{"formula": "amorphous In-Ga-Zn oxide (In:Ga:Zn = 1:3:6)", "case": "defect-free, quenched sample 7", "xc": "LAK ΔSCF on r²SCAN geometries", "remark": "such values missed their lab check; a learned potential made the glass", "change in the mean O 1s − In 3d binding energy difference relative to crystalline In2O3 [eV]": 0.39, "average O 1s − Ga 2p core-level binding energy difference minus that of crystalline β-Ga2O3 [eV]": -0.12, "change in the mean O 1s − Zn 2p binding energy difference relative to crystalline ZnO [eV]": -0.22}
{"formula": "a-InGaZnO (In:Ga:Zn = 5:1:6)", "case": "pristine, quenched model 6", "xc": "HSE06 ΔSCF on r²SCAN geometries", "remark": "such values missed their lab check; a learned potential made the glass", "change in the mean O 1s − In 3d binding energy difference relative to crystalline In2O3 [eV]": -0.01, "average O 1s − Ga 2p core-level binding energy difference minus that of crystalline β-Ga2O3 [eV]": -0.40, "change in the mean O 1s − Zn 2p binding energy difference relative to crystalline ZnO [eV]": -0.37}
{"formula": "non-crystalline In-Ga oxide of metal composition In:Ga = 2:1", "case": "pristine, quenched model 3", "xc": "HSE06 ΔSCF on r²SCAN geometries", "remark": "such values missed their lab check; a learned potential made the glass", "change in the mean O 1s − In 3d binding energy difference relative to crystalline In2O3 [eV]": -0.13, "average O 1s − Ga 2p core-level binding energy difference minus that of crystalline β-Ga2O3 [eV]": -0.48}